NaHfOsH6 (space group F-43m) was studied in r2SCAN, where its largest local moment equals 0.28 Bohr magnetons, its magnetisation μ_0M equals 0.12 T, its magnitude of the spin polarisation of the Fermi-level density of states equals 62 % and its energy gain of the FM state over the most stable alternative spin configuration equals 19.8 meV per magnetic atom. Within r²SCAN+rVV10, barium chloroiodide (space group Pnma, No. 62) is found to have an E_f of -2.6 eV/atom. the potassium tin hydride KSnH3 (space group R3m, No. 160) was studied in r²SCAN+rVV10, where its E_f equals -0.1 eV/atom. Within r²SCAN+rVV10, the radium strontium iodide Ra2SrI6 (space group P-62m, No. 189) is found to have a volume per atom of 41 Å3/atom. Within r2SCAN, CdBrF (space group P4/nmm, No. 129) is found to have a volume per atom of 20 Å3/atom. the thallium mercury sulfide Tl2HgS2 (space group P2_1/c, No. 14) (temperature: 300) was studied in Boltzmann equation in r²SCAN, where its average lattice thermal conductivity at room temperature (r2SCAN) equals 0.44 W/(m·K), its κ_lat along the lowest-conductivity axis (T = 300 K, BTE, r²SCAN) equals 0.34 W/(m·K), its ratio of largest to smallest principal lattice thermal conductivity at room temperature from the phonon Boltzmann equation at the r²SCAN level equals 1.69, its r2SCAN Boltzmann-equation mean phonon linewidth relative to frequency at room temperature equals 6.9 % and its fractional contribution of intermode tunnelling to κ_ph at room temperature from the phonon Boltzmann equation in r2SCAN equals 32 %. In experiments on BaTiO3 (P4mm), the size of the birefringence is 0.097 (single crystal, at 450 nm). In experiments on BaTiO3 (perovskite), the refractive index is 2.4 (optical). Within PBEsol, of the electrons alone, at long wavelengths, rhombohedral barium titanate (space group R3m, No. 160) is found to have a refractive index n of 2.451 and a n_max − n_min of 0.091. Within r2SCAN, α-PbO2-type germanium dioxide is found to have an electron density-of-states effective mass of 0.248 m0, a lightest principal electron mass of 0.241 m0, an electron effective mass in the heaviest direction of 0.261 m0, a smallest direct gap between the first and second conduction bands near the band edge of 3.95 eV, a density of states effective mass of holes m_dh of 4.824 m0 and a minimum eigenvalue of the hole effective-mass tensor of 0.918 m0. AgAu2Zn intermetallic (space group Fm-3m, No. 225) was studied in r2SCAN, where its magnetization M equals 0.0 μ_B/atom. Within r²SCAN+rVV10, LaAsSe (space group Pnma, No. 62) is found to have an E_f of -1.8 eV/atom. the sodium niobium selenide NaNbSe2 (space group P6_3/mmc, No. 194) was studied in r²SCAN, of the electrons alone, at long wavelengths, where its refractive index n equals 3.430 and its n_max − n_min equals 1.368. Within r²SCAN+rVV10, potassium dititanate (space group C2/m, No. 12) is found to have a calculated band-gap energy of 3.8 eV. GeSF2 (space group I-4m2) (start: r²SCAN) was studied in G0W0@r²SCAN, where its minimum direct G0W0 band gap (r2SCAN starting point) equals 3.02 eV and its E_g,dir − E_g (G0W0 on r2SCAN) equals 0.23 eV. skutterudite LaRu4P12 was studied in r²SCAN, at 300 K with vibrations, where its mean atomic volume at room temperature (r²SCAN, lattice vibrations included) equals 15.67 Å3/atom. the sodium gold oxide Na3AuO (space group Pm-3m, No. 221) was studied in r²SCAN+rVV10, where its E_f equals -0.9 eV/atom. Within the Wannier-Mott model (on r²SCAN's masses and permittivity), the cesium cadmium bromide CsCd2Br5 (space group Cmmm, No. 65) is found to have a Wannier-Mott exciton radius of 9.2 Å and a Wannier–Mott exciton Rydberg energy Ry* of 0.198 eV.